{"formula": "Hf₃GeO₈", "sg": "P4̄3m, no. 215", "case": "substitutional nitrogen on the oxygen site (NO), lattice site 4e (0.2, 0.2, 0.2), growth environment where the defect forms most readily", "xc": "r2SCAN with HSE06 band edges", "formation energy with Fermi level at valence band top (charge +2) [eV]": 0.20}
{"formula": "NiIr", "sg": "C2/m, no. 12", "case": "Mössbauer hyperfine parameters of 193Ir", "xc": "r2SCAN", "quadrupole splitting (Ir) [mm/s]": 1.05, "field gradient Vzz (Ir) [×10²¹ V/m²]": 6.21, "field gradient's asymmetry (Ir)": 0.78}
{"formula": "Hf₂ZrIrCu₂Al₃", "sg": "Amm2, no. 38", "xc": "r2SCAN", "field gradient Vzz (Ir) [×10²¹ V/m²]": -13.9, "field gradient's asymmetry (Ir)": 0.06, "quadrupole coupling size (Ir) [MHz]": 274, "highest NQR line (Ir) [MHz]": 137}
{"formula": "Pd9AuTe2", "sg": "P4/mmm", "case": "197Au Mössbauer spectrum", "xc": "r2SCAN", "quadrupole splitting (Au) [mm/s]": 0.62, "field gradient Vzz (Au) [×10²¹ V/m²]": 5.80, "field gradient's asymmetry (Au)": 0.00}
{"formula": "YCo₆Zn₆", "sg": "Immm, no. 71", "xc": "r2SCAN with spin–orbit coupling", "magnetic anisotropy constant [MJ/m³]": 0.61, "magnetic anisotropy energy [meV per magnetic atom]": 0.11, "magnetic anisotropy field [T]": 2.7, "magnetic hardness parameter": 1.52, "bound on the energy product [kJ/m³]": 67}
{"formula": "V5Mn4Ir", "sg": "P4/mmm", "case": "193Ir Mössbauer spectrum", "xc": "r2SCAN", "quadrupole splitting (Ir) [mm/s]": -0.34, "field gradient Vzz (Ir) [×10²¹ V/m²]": -2.19, "field gradient's asymmetry (Ir)": 0.00}
{"formula": "Fr2PdCl5", "sg": "P4/mmm", "xc": "r2SCAN+rVV10 shifted to the HSE06 gap", "refractive index at 589 nm": 1.46}
{"formula": "Au(O₂)F", "sg": "C222₁, no. 20", "case": "Mössbauer hyperfine parameters of 197Au", "xc": "r2SCAN+rVV10", "quadrupole splitting (Au) [mm/s]": 0.87, "field gradient Vzz (Au) [×10²¹ V/m²]": 7.34, "field gradient's asymmetry (Au)": 0.87}